DFT results

antipolar orthorhombic (Pbca) Hf0.5Zr0.5O2 with Al on 6.25% of the cation sites and compensating vacancies on 1.56% of the O sites, clamped to the polar phase's (111) plane at -3% biaxial strain, in its own lowest orientation, one quasi-random Hf15Zr15Al2O63 cell by GGA-PBEsol (remark: not checked against measurements) -> pseudocubic lattice parameter, shortest axis 4.949 Å, b<sub>pc</sub> (a<sub>pc</sub> ≤ b<sub>pc</sub> ≤ c<sub>pc</sub>) 5.005 Å, largest of the three pseudocubic cell lengths 5.166 Å
intermediate in the gas-phase protonolysis reaction PtCl₂(CO)₂ + CH₃OH → Pt(CH₃O)Cl(CO)₂ + HCl, S = 0, reacting bonds present: only the original H-O and the newly formed Pt-O by ωB97X-D3(BJ) -> ΔS(298 K, 1 bar) relative to separated reactants -154.8 J/(mol K), Σq_Hirshfeld (atoms of reactant 1) -0.13 e
baddeleyite-type hafnium dioxide, Ru<sub>Hf</sub> center, charge +2, spin 1, about C1 symmetry, nucleus: O with 1 Ru at 2.02 Å and 3 Hf at 2.19 to 2.31 Å, 2.02 Å from the atom with the most spin by HSE -> spin-up minus spin-down p occupation in the atom's PAW sphere 0.028 electrons
ordered Hf<sub>0.5</sub>Zr<sub>0.5</sub>O<sub>2</sub> in No. 4, As<sub>O</sub> center, ordered alloy, 2a site coordinated by 2 Zr, 1 Hf and 1 O at an average distance of 2.21 Å by G0W0 from r2SCAN + r2SCAN relaxation energies (remark: the host's gap may be too narrow; not converged with the cell's size; not checked against measurements) -> (3+/1+) defect level above the top of the valence band 2.65 eV
interstitial oxygen in low-density amorphous InGaZnO<sub>4</sub> (5.53 g/cm³), site of a peroxide dumbbell at defect charge 0, one O lying 1.99 Å from Ga and 2.10 and 2.43 Å from two Zn, its partner 1.98 and 2.01 Å from two Zn by HISS (remark: a learned potential made the glass; not checked against measurements, and a related check on crystals missed; one site in one model) -> (0/2-) defect level below the bottom of the conduction band 1.45 eV, (0/2-) defect level above the top of the valence band 1.85 eV
α-cristobalite SiO2(101) with 4.9 single silanols per nm², reaction O-SiMe2(NMe2)* + O3 → O-SiMe(NMe2)(CH2-OOOH)* (oxidant's insertion; following O-H* + SiMe2(NMe2)2 → O-SiMe2(NMe2)* + HNMe2; the grafted Si is bonded to one O of the surface), 1.63 nm² cell by transition-state theory on rev-vdW-DF2//r2SCAN+rVV10 (remark: not checked against measurements; one determinant describes ozone poorly) -> log₁₀ of the rate of crossing the barrier from the gas, per free site, in s⁻¹, at p = 1 Torr and T = 100 °C -4.7, log₁₀ of the rate of crossing the barrier from the gas, per free site, in s⁻¹, at p = 1 Torr and T = 200 °C -3.2, log₁₀ of the rate of crossing the barrier from the gas, per free site, in s⁻¹, at p = 1 Torr and T = 300 °C -2.2, log₁₀ of the rate of crossing the barrier from the gas, per free site, in s⁻¹, at p = 1 Torr and T = 400 °C -1.5
gas-phase electron-impact dissociative ionization e + C<sub>2</sub>F<sub>3</sub>Cl → CFClCF⁺ + F + 2e, parent molecule: chlorotrifluoroethylene by B2GP-PLYP-D3(BJ)//ωB97X-D3(BJ) (remark: this method's mean absolute error is over its lab check's limit; a ground state's spin is unsure) -> reaction threshold energy from thermochemistry at 0 K 15.01 eV
reaction TiCpCl3* → Ti(cyclo[CCHCHCHCH])Cl3* + H* on Al-terminated Al3Ti(110) by RPBE//rev-vdW-DF2 -> activation energy (E<sub>a</sub>) relative to the adsorbed reactant state 1.69 eV, transition-state energy relative to the gas-phase reactant 1.58 eV
LiAl<sub>3</sub> in No. 221, random distribution of aluminum vacancies, 5.8 defects per 100 lattice sites, i.e. 8% of the Al sublattice, static lattice, directionally averaged by PBEsol + Kubo-Greenwood (remark: not checked against measurements) -> ρ<sub>res</sub> 26.5 μΩ·cm, ratio of residual resistivity ρ<sub>0</sub> to defect content 4.6 μΩ cm per % of sites
the reaction Ta(NH3)I3* → Ta(NH2)I3* + H* on N-terminated ε-TaN(10-11) by harmonic transition-state theory on rev-vdW-DF2 (remark: this method missed its lab check on barriers; further bonds break past the saddle) -> 200 °C forward rate constant, log10(k/s⁻¹) 7.7, 300 °C forward rate constant, log10(k/s⁻¹) 8.5, 400 °C forward rate constant, log10(k/s⁻¹) 9.1, lg(k<sub>rev</sub>/s⁻¹) at 300 °C, site-normalised, unit coverages -2.5
amorphous In-Ga-Zn oxide (In:Ga:Zn = 1:3:2), Ga atom (neighbours O at 1.87, 1.91 and 1.92 Å; H at 1.62 Å; nearest metal Zn at 2.88 Å; 1.62 Å from the defect) at an O vacancy holding one H (charge +1; as H on metal; the missing O was bonded to 1 Ga and 3 Zn; nearest metals Ga at 1.7 Å, Zn at 2.1 Å, Zn at 2.1 Å, Zn at 2.3 Å and Ga at 3.0 Å) by r²SCAN (remark: such values missed their lab check; a learned potential made the glass) -> C_Q(⁷¹Ga) -9.7 MHz, asymmetry parameter of the nuclear quadrupole interaction 0.80
polar orthorhombic (Pca21) HfO2 with In on 6.25% of the cation sites and Ta on 6.25% of the cation sites, stress-free, one quasi-random Hf28In2Ta2O64 cell by HSE (remark: not checked against measurements) -> a 5.249 Å, cell length b 5.028 Å, unit-cell dimension along the c axis 5.062 Å
Ir (iridium) in No. 225, freestanding 1.16-nm-thick (100)-oriented thin film, thickness: 6 atomic layers, top-side adsorbate: ordered O at 6.7 atoms/nm², temperature: 300 K, transport direction: [011] by PBEsol on rescaled r2SCAN geometries (remark: not checked against measurements) -> ballistic Landauer conductance per width 18.9 G₀/nm, area-specific ballistic conductance G<sub>bal</sub>/A 1.27 ×10¹⁵ S/m², conductance per unit cross section relative to bulk in the ballistic limit 0.622, bulk-normalized conductivity (CRTA, same τ as bulk) 0.393, ballistic conductance relative to the clean film along the same crystal direction 0.732
amorphous Si<sub>3</sub>N<sub>4</sub>, surface groups: 4.3 NH<sub>2</sub>/nm² + 4.3 NH/nm², reaction N-H* + Si2Cl6 → N-SiCl3* + SiHCl3, A = 1.16 nm² per cell by ωB97M-V//r2SCAN+rVV10 (remark: not checked against measurements; its edge-sharing tetrahedra may be unusually reactive; one patch of a glass that a learned potential made; the slab has a lower form) -> E(adsorbed products) − E(separated reactants) -1.76 eV, ΔE<sub>r</sub> for non-interacting reactants going to non-interacting products -1.25 eV, ΔE<sub>des</sub> (gaseous product) 0.50 eV
Os<sub>2</sub>Lu in No. 194, crystal structure from r2SCAN by PBEsol + Boltzmann transport with a constant mean free path (remark: the same calculation in r2SCAN missed its lab check; a component's sign depends on the scattering that is assumed; so anisotropic that a polycrystal's value can lie far from the mean) -> ordinary Hall coefficient R<sub>0</sub> at 295 K in a weak field parallel to a (negative for electron-like carriers) 1.24 ×10⁻¹⁰ m³/C, low-field ordinary R<sub>H</sub> (295 K, H ∥ c) 1.98 ×10⁻¹⁰ m³/C, ordinary R<sub>H</sub> at 295 K (low-field limit, directional average, negative if electron-like) 1.48 ×10⁻¹⁰ m³/C
reaction Ti(N(CH3)2)3(Cp)* → Ti(cyclo[CCHCHCHCH])(N(CH3)2)3* + H* on Al-terminated γ-TiAl(110) by optB88-vdW//rev-vdW-DF2 (remark: this method puts whole depositions too far uphill) -> ΔE<sub>rxn</sub> (species adsorbed separately) -0.44 eV